First-principles data

crystal & symmetry & case & theory & result \\
\hline
rhombohedral La$_6$WO$_{12}$ & R-3 & - & DFT-r2SCAN & phonon thermal conductivity κ$_{ph}$ in the direction where it is highest, from the Boltzmann equation with r2SCAN at 300 K 4.32 W/m·K \\
tetragonal AgIn$_3$P$_2$Te$_2$ & P-4m2 & - & DFT-r2SCAN & phonon thermal conductivity κ$_{ph}$ in the direction where it is highest, from the Boltzmann equation with r2SCAN at 300 K 3.14 W/m·K \\
half-Heusler LiAlSi & - & - & DFT-r2SCAN & phonon thermal conductivity κ$_{ph}$ in the direction where it is highest, from the Boltzmann equation with r2SCAN at 300 K 21.00 W/m·K \\
tetragonal Zn$_3$BeTe$_4$ & I-42m & temperature: 300 & r²SCAN+rVV10 & phonon thermal conductivity κ$_{ph}$ in the direction where it is highest, from the Boltzmann equation with r2SCAN at 300 K 16.14 W/m·K; lattice contribution to the thermal conductivity at 300 K (directional average, single isotope per element, r2SCAN + BTE) 16.50 W/m·K; four-phonon scattering fraction for heat-carrying modes at 300 K from the Boltzmann transport equation with r2SCAN 14.3 %; MFP below which phonons contribute 50% of κ$_{lat}$ at 300 K (r²SCAN, BTE) 341.7 nm; lattice thermal conductivity κ$_a$ at 300 K from r2SCAN BTE calculations 16.14 W/m·K; BTE-calculated b-direction phonon thermal conductivity κ$_{ph}$ at 300 K in r2SCAN 16.14 W/m·K \\
CdAlSbSe & R3m & - & r²SCAN+rVV10 & phonon thermal conductivity κ$_{ph}$ in the direction where it is highest, from the Boltzmann equation with r2SCAN at 300 K 9.37 W/m·K \\
monoclinic CaTiGeO$_5$ & C2/c & - & DFT-r2SCAN & phonon thermal conductivity κ$_{ph}$ in the direction where it is highest, from the Boltzmann equation with r2SCAN at 300 K 2.95 W/m·K \\
orthorhombic MgCd$_2$Te$_3$ & Imm2 & temperature: 300 & DFT-r2SCAN & phonon thermal conductivity κ$_{ph}$ in the direction where it is highest, from the Boltzmann equation with r2SCAN at 300 K 5.31 W/m·K; lattice contribution to the thermal conductivity at 300 K (directional average, single isotope per element, r2SCAN + BTE) 5.05 W/m·K; four-phonon scattering fraction for heat-carrying modes at 300 K from the Boltzmann transport equation with r2SCAN 21.8 %; MFP below which phonons contribute 50% of κ$_{lat}$ at 300 K (r²SCAN, BTE) 193.0 nm; lattice thermal conductivity κ$_a$ at 300 K from r2SCAN BTE calculations 5.31 W/m·K; BTE-calculated b-direction phonon thermal conductivity κ$_{ph}$ at 300 K in r2SCAN 4.68 W/m·K \\
Na2Se2 & P63/mmc & - & DFT-r2SCAN & phonon thermal conductivity κ$_{ph}$ in the direction where it is highest, from the Boltzmann equation with r2SCAN at 300 K 1.38 W/m·K \\
ScAlCO & P63mc & - & DFT-r2SCAN & phonon thermal conductivity κ$_{ph}$ in the direction where it is highest, from the Boltzmann equation with r2SCAN at 300 K 27.74 W/m·K \\
tetragonal ZnBeSi$_2$N$_4$ & I-4 & - & DFT-r2SCAN & phonon thermal conductivity κ$_{ph}$ in the direction where it is highest, from the Boltzmann equation with r2SCAN at 300 K 61.41 W/m·K; r2SCAN lattice thermal conductivity for 50 nm grains normalized to the bulk value at 300 K 27.4 % \\
ZnGaAlTe4 & I-4 & - & DFT-r2SCAN & phonon thermal conductivity κ$_{ph}$ in the direction where it is highest, from the Boltzmann equation with r2SCAN at 300 K 6.72 W/m·K; r2SCAN lattice thermal conductivity for 50 nm grains normalized to the bulk value at 300 K 37.7 % \\
GaP & - & - & DFT-r2SCAN & phonon thermal conductivity κ$_{ph}$ in the direction where it is highest, from the Boltzmann equation with r2SCAN at 300 K 102.06 W/m·K \\
cubic GeSi$_7$ & P-43m & - & DFT-r2SCAN & phonon thermal conductivity κ$_{ph}$ in the direction where it is highest, from the Boltzmann equation with r2SCAN at 300 K 68.64 W/m·K \\
orthorhombic Al$_5$Sb$_3$Te$_3$ & Pmm2 & - & r²SCAN+rVV10 & phonon thermal conductivity κ$_{ph}$ in the direction where it is highest, from the Boltzmann equation with r2SCAN at 300 K 12.55 W/m·K \\
orthorhombic NaY(SeO$_3$)$_2$ & Pna2$_1$ & - & DFT-r2SCAN & phonon thermal conductivity κ$_{ph}$ in the direction where it is highest, from the Boltzmann equation with r2SCAN at 300 K 1.70 W/m·K \\
orthorhombic Cu$_2$CdSiTeS$_3$ & Pmn2$_1$ & temperature: 300 & DFT-r2SCAN & phonon thermal conductivity κ$_{ph}$ in the direction where it is highest, from the Boltzmann equation with r2SCAN at 300 K 3.61 W/m·K; lattice contribution to the thermal conductivity at 300 K (directional average, single isotope per element, r2SCAN + BTE) 3.24 W/m·K; four-phonon scattering fraction for heat-carrying modes at 300 K from the Boltzmann transport equation with r2SCAN 14.7 %; MFP below which phonons contribute 50% of κ$_{lat}$ at 300 K (r²SCAN, BTE) 136.0 nm; lattice thermal conductivity κ$_a$ at 300 K from r2SCAN BTE calculations 3.39 W/m·K; BTE-calculated b-direction phonon thermal conductivity κ$_{ph}$ at 300 K in r2SCAN 2.62 W/m·K \\